Calculated properties

1. orthorhombic Hf₂ZrGa₃ (space group Cmmm, orthorhombic), ε_biax = +2.25% in the (001) plane: MACE-MPA-0 (machine-learned potential) mean atomic volume 19.0 Å³/atom